CuNi4Pt5 [P4/mmm] by r²SCAN => average DOS within approximately ±0.2 eV of the Fermi level 0.908 states/eV per atom, spin polarisation near the Fermi level -59.08 %, max. atomic spin moment ms 1.013 μ_B